LDA run on ordered ScIn0.5Ga0.5O3 (space group P-3m1, trigonal), (0001) biaxial strain, ε = -1% finished: energy relative to the unstrained cell = 3.415 meV/atom, mean in-plane stress, positive in tension = -4.548 GPa
MACE-MPA-0 (machine-learned potential) run on BaCu2SnSe4 (barium copper tin selenide) (space group Ama2, orthorhombic), (001) biaxial strain, ε = -3% finished: energy relative to the unstrained cell = 10.63 meV/atom, mean in-plane stress, positive in tension = -2.171 GPa
GGA-PBE run on ordered Mg0.5Zn0.5O (space group Pm, monoclinic), (001) biaxial strain, ε = +1% finished: energy relative to the unstrained cell = 1.904 meV/atom, mean in-plane stress, positive in tension = 3.280 GPa
PET-OMat-S (machine-learned potential) run on L12 Ni3Fe (space group Pm-3m, cubic), (001) biaxial strain, ε = -3% finished: energy relative to the unstrained cell = 16.38 meV/atom, mean in-plane stress, positive in tension = -8.434 GPa
PET-MAD-S 1.6 (machine-learned potential) run on anhydrite (anhydrous calcium sulfate), (010) biaxial strain, ε = -1.5% finished: energy relative to the unstrained cell = 2.825 meV/atom, mean in-plane stress, positive in tension = -2.438 GPa
GGA-PBEsol run on Ba3ZrTi2O9 (space group P4mm), -1.2% biaxial strain in the (001) plane finished: energy relative to the unstrained cell = 3.322 meV/atom, mean in-plane stress, positive in tension = -3.081 GPa
MACE-MPA-0 (machine-learned potential) run on Na2Ti2Sb2O (space group I4/mmm), -2.4% biaxial strain in the (001) plane finished: energy relative to the unstrained cell = 12.53 meV/atom, mean in-plane stress, positive in tension = -4.289 GPa
PET-OMAD-S+D3(BJ) (machine-learned potential) run on SbSBr (antimony sulfide bromide) (space group Pnma, orthorhombic), (010) biaxial strain, ε = -1% finished: energy relative to the unstrained cell = 0.800 meV/atom, mean in-plane stress, positive in tension = -0.545 GPa